DFT results

RPBE run on TiV2Ru5Ge2 (space group P4/nmm), (001) surface plane (remark: on the VGe side of (001), nearest to V) finished: RPBE dissociative adsorption energy of N2 (adjacent fragments) = 0.36 eV